Computed values

substitutional Ti on an Al site with added H near the amorphous Al2O3/amorphous InGaZnO4 interface, distance from interface 1 into the amorphous Al2O3: 1.3 Å
functional: DFT-HSE06
remark: one site in one model; shallow levels aren't counted; the passivant doesn't stay bonded at the defect; its depth differs with its charge
stable charge across the gap of amorphous InGaZnO4: 2 e

substitutional C on an O site with added F near the amorphous HfO2/amorphous InGaZnO4 interface, distance from interface 1 into the amorphous InGaZnO4: 6.1 Å
functional: HISS
remark: one site in one model; shallow levels aren't counted; includes a wider rearrangement of the stack
stable charge across the gap of amorphous InGaZnO4: 5 e

near-interface C_O in an a-SiO2/a-InGaZnO4 stack, distance from interface 2 into the amorphous InGaZnO4: 6.4 Å
functional: DFT-r2SCAN
remark: one site in one model; shallow levels aren't counted; includes a wider rearrangement of the stack; its depth differs with its charge
stable charge across the gap of amorphous InGaZnO4: 6 e